{"compound": "formation of HCOO* and H* from HCOOH* on the Ir(211) slab with EtCp preadsorbed at a surface density of 1.6 nm⁻²", "system": "1.82 nm² cell", "method": "optB88-vdW//rev-vdW-DF2", "remark": "the same calculation in rev-vdW-DF2 missed its lab check on clean surfaces' barriers; the clean surface's cell may differ in width", "difference in gas-referenced transition-state energy between the covered and clean surfaces (covered − clean) [eV]": -0.12}
{"compound": "reaction Mo((CH3)3CN)2(N(CH3)2)2* → Mo((CH3)3CN)2(CH3NCH2)(N(CH3)2)* + H* on Mo(321) precovered with 1.8 (CH3)3CN per nm²", "system": "1.67 nm² cell", "method": "r2SCAN+rVV10//rev-vdW-DF2", "remark": "the same calculation in rev-vdW-DF2 missed its lab check on clean surfaces' barriers; the clean surface's value is doubtful", "difference in gas-referenced transition-state energy between the covered and clean surfaces (covered − clean) [eV]": 1.12}
{"compound": "transfer of one hydrogen atom from CH₃CH₂OH* to the surface, leaving CH₃CH₂O*, on Rh(111) initially covered with 1.9 Cp rings/nm²", "system": "1.57 nm² cell", "method": "optB88-vdW//rev-vdW-DF2", "remark": "the same calculation in rev-vdW-DF2 missed its lab check on clean surfaces' barriers; it binds differently on the clean surface; the clean surface's cell may differ in width", "difference in gas-referenced transition-state energy between the covered and clean surfaces (covered − clean) [eV]": -0.08}
{"compound": "the reaction Ru(tmm)(CO)3* → Ru(CO)3* + tmm* on Ru(10-15) precovered with 2.4 tmm per nm²", "system": "1.69 nm² cell, tmm: trimethylenemethane", "method": "r2SCAN+rVV10//rev-vdW-DF2", "remark": "the same calculation in rev-vdW-DF2 missed its lab check on clean surfaces' barriers; the barrier may be far too high, as the path may not begin at the reactant's lowest pose; the clean surface's value is doubtful", "difference in gas-referenced transition-state energy between the covered and clean surfaces (covered − clean) [eV]": 1.90}